an adlayer of atomic Cl on Al/Rh-terminated RhAl(110), 1.01 nm² cell by rev-vdW-DF2 → work function (5.9 per nm²) 5.65 eV, mean Bader charge per adsorbate (5.9 per nm²) -0.66 e, work function (6.9 per nm²) 5.66 eV, mean Bader charge per adsorbate (6.9 per nm²) -0.66 e, work function (7.9 per nm²) 5.77 eV, mean Bader charge per adsorbate (7.9 per nm²) -0.66 e